Computed values

* tetragonal calcium lanthanum palladium arsenide CaLaPd<sub>5</sub>As<sub>2</sub> in P4/mmm, Vac<sub>Pd</sub><sup>0</sup> (12-fold site), 36-atom cell, from the pure elements: HSE06 (remark: doubtful: it includes the strain energy of another functional's geometry) formation energy 1.08 eV
* Hf2ZnSi, (010) film, about 9 Å thick (on the ordered crystal's own axes), with Hg for the outermost Zn: HSE03 density of states within about 0.2 eV of the Fermi level 0.719 states/eV per atom
* Hf1 S6 Sn1 Ti1 in R3: rVV10 shear modulus (Hill average) 19.93 GPa, Young's modulus (Hill average) 50.66 GPa, elastic constant C11 113.2 GPa, elastic constant C12 37.46 GPa, elastic constant C13 12.26 GPa
* tetragonal strontium palladium arsenide Sr<sub>2</sub>Pd<sub>4</sub>As<sub>3</sub> in I-4m2, Co<sub>Pd</sub> (3-fold site), 1 in 20: GGA-PBEsol density of states within about 0.4 eV of the Fermi level 0.458 states/eV per atom
* triclinic Fe<sub>3</sub>Nb<sub>3</sub>SO<sub>11</sub> in P1, close pair: r²SCAN (remark: not the ground state) net spin moment of the cell 28 μB, largest spin moment on one atom 4.043 μB
* trigonal sodium strontium oxide Na<sub>2</sub>SrO<sub>2</sub>(11-20) surface in P-3m1, 7.5 Å film: HISS+SOC (remark: doubtful: it includes the strain energy of another functional's geometry) surface energy 0.91 J/m²
* orthorhombic AgCNS, Ti<sub>Ag</sub>, 1 in 8: GGA-PBEsol lattice constant a 6.818 Å, lattice constant b 11.01 Å, lattice constant c 4.001 Å, mean distance from the doped site to its nearest neighbour 1.968 Å, change in volume per atom -5.061 %
* Ga2Al6N5P3 in Cm: GGA-PBEsol density of states within about 0.4 eV of the Fermi level 0.113 states/eV per atom
* intermetallic Cu<sub>3</sub>Sn, thin (0001)-oriented layer, about 8 Å thick, with In for the outermost Sn: LDA work function 4.86 eV
* monoclinic intermetallic Ti<sub>2</sub>TaNb<sub>8</sub>(110) surface in C2/m, 8.6 Å film: HSE06 calculated band gap 0.00 eV
* InGaSeTe, sheet: WC (remark: doubtful) electron affinity 4.37 eV
* hexagonal barium gold germanide Ba<sub>2</sub>Au<sub>6</sub>Ge<sub>3</sub> in P-62m: GGA-PBEsol elastic constant C33 95.88 GPa, elastic constant C44 1.74 GPa, Poisson's ratio (Hill average) 0.428
* rhombohedral intermetallic Mg<sub>2</sub>NiCu<sub>3</sub> in R-3m, Ni<sub>Cu</sub><sup>0</sup>, 24-atom cell: HSE06 density of states within about 0.4 eV of the Fermi level 0.304 states/eV per atom
* ilmenite-type CaSnO<sub>3</sub>(10-11) surface, 9.1 Å film: HISS+SOC electron affinity 2.00 eV
* LaYCo2 in Amm2, (010) surface, 4.0 Å film: PBEsol+SOC (remark: doubtful) density of states within about 0.2 eV of the Fermi level 1.176 states/eV per atom
* tetragonal intermetallic Ni<sub>8</sub>Al(001) surface in I4/mmm, 5.2 Å film: LDA (remark: doubtful: it includes the strain energy of another functional's geometry) surface energy 3.20 J/m²
* tetragonal Sn<sub>5</sub>As<sub>4</sub>P(100) surface in I4/mmm, 6.0 Å film: MACE-MPA-0 (machine-learned potential) (remark: doubtful: the cell's symmetry or starting geometry may have kept it from a lower structure) surface energy 0.49 J/m²
* tetragonal intermetallic Ga<sub>5</sub>AlSn in P4/mmm: r²SCAN density of states within about 0.4 eV of the Fermi level 0.359 states/eV per atom
* rhombohedral yttrium selenide Y<sub>3</sub>Se<sub>2</sub>(10-11) surface in R-3c, 14.2 Å film: HSEsol work function 3.09 eV
* orthorhombic Ca2AuN in Cmcm, orthorhombic, (110) facet, 6.8 Å slab: r²SCAN+D4 ionization potential 2.55 eV
* Hf2Zr2TiN5 in I4mm: PET-OMat-S (machine-learned potential) volume 11.5 Å³ per atom
* hexagonal intermetallic La<sub>6</sub>RhSn<sub>2</sub>(10-10) surface in P-62m, 14.7 Å film: r²SCAN work function 2.47 eV
* Ca3Pd2Au, (110) film, about 7 Å thick, with Hg for the outermost Au: TM work function 3.18 eV
* monoclinic In<sub>3</sub>Al<sub>3</sub>N<sub>5</sub>P in Cm, Si<sub>Al</sub> (site 2 of 3), 1 in 9: r²SCAN calculated gap between filled and empty levels 0.000 eV